DFT results

When a (101)-oriented film of LaFe₂P₂ (~7 Å thick, indexed on the ordered crystal's axes, outermost P replaced by N) is calculated with DFT (PBEsol), the net spin moment is 0.1 μB/atom.
We ran PET-OMAD-S (machine-learned potential) on the GeSiN₂O(010) surface (#8) (7.5 Å thick) and found that its surface formation energy is 1.9 J m-2.
We ran MACE-MPA-0 (machine-learned potential) on MnVO₄ (#65) (remark: without LO-TO splitting) and found that its highest-frequency Γ mode without LO–TO splitting is 684 cm-1.
We ran r2SCAN+D3(BJ) on a neutral Bi interstitial in Bi2BrI5 (Cm) (24-atom cell) (remark: doubtful: the moment doesn't fit the electron count, so bands are partly filled on this k-mesh) and found that its net spin magnetisation per cell is 0.697 μ_B and its maximum site-projected spin moment is 0.214 μ_B.